Computed values

O/NiSi(010) (coverage 14.2 atoms nm⁻², clean starting surface, Pnma cell with b shortest) (surface unit cell of 1.13 nm²) was studied in r2SCAN+rVV10 (remark: a rebuilt layer, which a real surface needn't reach; from a provisional projection; the starting surface has a lower form), where its average Ni-Si back-bond ICOHP before surface modification (bonds that stay intact, surface Ni that receives 1 added O) equals -1.82 eV and its avg. ICOHP (Ni–Si back bonds, intact), after modification, surface Ni bound to 1 added O equals -2.58 eV.